PBEsol gives a (100)-oriented Hf2Zn surface (I4/mmm, #139) (film 9.6 angstroms in thickness) a density of states within about 0.2 eV of the Fermi level of 0.951 states/eV per atom. HSE06 gives RhNi3 (Pm-3m) a density of states within about 0.2 eV of the Fermi level of 0.430 states/eV per atom, a spin polarisation near the Fermi level of -60.28 % and a largest spin moment on one atom of 1.117 μB. r2SCAN gives a (010) surface slab of Pd3Te2 (~11 Å thick, outermost Te replaced by Se) a density of states within about 0.2 eV of the Fermi level of 0.594 states/eV per atom. HSE06 gives the (010) surface of Ti6Ir5 (Cmmm) (12.7 Å film) a density of states within about 0.2 eV of the Fermi level of 0.455 states/eV per atom. LDA predicts that the (010) surface of SnGe3 (Imm2) (20.5 Å film, hydrogen-capped) has a density of states within about 0.2 eV of the Fermi level of 0.038 states/eV per atom. r2SCAN predicts that KLaNb2O6 (I-42m, #121) has a density of states within about 0.2 eV of the Fermi level of 0.281 states/eV per atom. r²SCAN+SOC gives MnP-type WP (Pnma, #62) a density of states within about 0.2 eV of the Fermi level of 0.367 states/eV per atom. LDA gives a (010) surface slab of Ni2GaP (thickness: approx. 8 Å, indexing: ordered cell, substitution: Sb for outermost P) a density of states within about 0.2 eV of the Fermi level of 0.451 states/eV per atom. HSE06 gives a (10-10)-oriented Ti3Mo3Al2 surface (R32, #155) (film 8.1 angstroms in thickness) a density of states within about 0.2 eV of the Fermi level of 0.590 states/eV per atom. LDA gives a (10-10)-oriented CoGa2Al6 surface (P-62m, #189) (film 5.9 angstroms in thickness) a density of states within about 0.2 eV of the Fermi level of 0.534 states/eV per atom. BEEF-vdW predicts that a (101)-oriented Ta5Rh4Pt surface (P4/mmm, #123) (film 11.2 angstroms in thickness) has a density of states within about 0.2 eV of the Fermi level of 0.813 states/eV per atom. optB86b-vdW predicts that a (001)-oriented MnZrS3 surface (P21/m, #11) (film 14.4 angstroms in thickness) has a density of states within about 0.2 eV of the Fermi level of 0.173 states/eV per atom, a spin polarisation near the Fermi level of 31.62 % and a largest spin moment on one atom of 4.170 μB.